compound; space group; case; measured; method; result
nickel fluoride; #166; at 3 GPa; -; rev-vdW-DF2; net spin moment 0.7 Bohr magnetons per atom
Si2CGe; P3m1; -2.25% uniaxial strain along [0001]; -; DFT-PBE; cell volume per atom 15 Å³/atom
Na2HgO2; #139; -; -; DFT-PBE; computed E_g 1.7 eV
titanium dioxide(B); -; +3.6% uniaxial strain along [001], other dimensions held; TiO2 (TiO2 (B), C2/m): band gap = 3.0 eV (n-type); GFN1-xTB (tight binding); computed E_g 2.1 eV
ZrTiC2; #12; -; -; PET-OMAD-S (machine-learned potential); cell volume per atom 11 Å³/atom
RbKHgO2; I4mm; +2.4% uniaxial strain along [001]; -; PET-OMAD-S+D3(BJ) (machine-learned potential); "elastic strain energy 2.421 meV per atom; uniaxial stress (tension positive) 1.417 GPa"
Sc4In2AlN7; #160; -1.5% uniaxial strain along [0001]; -; DFT-PBE; cell volume per atom 11 Å³/atom
WMoSe2Te2; -; freestanding sheet; -; DFT-PBE; E_f -0.4 eV per atom
HfTeO2; -; freestanding sheet; -; DFT-PBE; electron work function 3.8 eV
InScN2; #156; -; -; DFT-PBE; cell volume per atom 15 Å³/atom
Zn3S2Se; #156; -; -; HSE06@PBE; computed E_g (direct) 2.594 eV
K2VNbO6; #225; -; -; SevenNet-0 (machine-learned potential); lowest ω_opt(Γ) (< 0 if imaginary) -310.0 cm^-1